Computed values

Compound  Symmetry  System  Theory  Remark  Result
RbSc3Ti3N7  R3m  -  r2SCAN  -  Wulff area ratio A_{hkl}/A_total for the dominant form 66 %; equilibrium crystal shape (ECS) elongation 1; degree of sphericity of the equilibrium crystal habit 0.63; formation energy of a 5-nanometer particle -1.693 eV per atom
LiNiCuZnSb2  P4/nmm  -  r2SCAN+rVV10  -  magnetization M 0.00 μB per atom
Nb2WO8  Pmn21  -  r2SCAN  -  E_f -2.68 eV per atom
Dy₅AsS₅  C2/m  (010)-oriented surface  r2SCAN  -  specific surface energy 0.62 J m⁻²
Hf₂ZrC₃  Immm  (103)-oriented surface  r2SCAN  -  adsorption energy of intact NH₃ (r²SCAN) -0.89 eV
Ga₂Te₂S  Cc  -  r2SCAN+rVV10  -  magnetization M 0.00 μB per atom
NbCoAl  Cmcm  (001) surface  RPBE  -  RPBE molecular adsorption energy of N₂ -1.09 eV
Zr₅Os₄  I-43m  -  r2SCAN  -  shear modulus of elasticity 84 GPa; tensile modulus 219 GPa
ScZr₄Ge₃  I4/mcm  -  r2SCAN  -  magnetization M 0.00 μB per atom
LuMgAlO₄  Pnma  (101)-oriented surface  r2SCAN  -  specific surface energy 1.74 J m⁻²
Na₂Zr₃As₃S₂  I4/mmm  -  r2SCAN+rVV10  -  bulk modulus B0 76 GPa
K₂PdSi₅S₁₂  I4/mcm  -  r2SCAN  -  density ρ 2.13 g/cm^3; energy above the convex hull of competing phases -2 meV atom⁻¹; atomization energy per atom 4.14 eV per atom
Al₄BiSb₃  I-42m  (102)-oriented surface  r2SCAN  -  Ead of N using r²SCAN 0.31 eV
MgZnAl₂GeTe₃  Pmm2  -  HSE06 with spin-orbit coupling where it matters, at 300 K  -  HSE06 density-of-states hole mass mdh 0.75 mₑ
LaIn₃S₆  P2₁/m  -  HSE06  -  average volume per atom 22.5 Å3/atom
Ag2AlBO4  I-4  -  the study of doping limits (r2SCAN, against HSE06's band edges)  -  CBM energy minus n-type Fermi-level pinning energy 0.77 eV; p-type doping limit relative to the valence band maximum -0.13 eV
YZr4N4  I4/m  (310) surface  r2SCAN  -  Ead of H using r²SCAN -0.81 eV
HfPd2Pt6  P-31m  -  r2SCAN  -  average volume per atom 15.6 Å3/atom
Mo₃N₄  P6₃/m  -  r2SCAN  -  bulk modulus B0 220 GPa
cubic AlV₂O₄  -  -  r2SCAN  the magnetic order is undecided  maximum local magnetic moment 1.77 μB; magnetization 0.00 T; abs((N_↑ − N_↓)/(N_↑ + N_↓)) at EF 0.00 %
MoSi2O7  Cc  -  r2SCAN  -  magnetization M 0.00 μB per atom
MoSb₂Te  P-1  -  r2SCAN  -  bulk modulus B0 48 GPa
Ti3Hg2B4  P-3m1  (0001) surface  r2SCAN  -  work function Φ 4.66 eV
Ag2Au3Sc5O10  Cmcm  -  HSE06  -  calculated band gap 3.24 eV
La₂SiO₅  P2₁/c  -  HSE06  -  calculated smallest valence-to-conduction band separation at the same k-point 6.27 eV; density ρ 5.45 g/cm^3; energy above the convex hull of competing phases -35 meV atom⁻¹
RbTlCuNbOTe3  P21/c  -  r2SCAN  -  average volume per atom 32.9 Å3/atom
ScTaAl₂  I4/mmm  (100)-oriented surface  r2SCAN  -  specific surface energy 1.67 J m⁻²
Ni₂CuGa  I4/mmm  -  PBEsol  -  magnetization M 0.00 μB per atom
Ta2Os5GeB2  P4/mbm  -  r2SCAN  -  shear modulus of elasticity 169 GPa; tensile modulus 433 GPa
Ba₄Zn₄Ge₁₉  R3c  -  SCAN  -  E_f -0.32 eV per atom
Rb₈WMo₈Sb₆TeO₄₈  P1  (101)-oriented surface  r2SCAN  may be polar  specific surface energy 0.71 J m⁻²
MnScCrO₈  Pmmn  -  r2SCAN+rVV10  -  magnetization M 0.00 μB per atom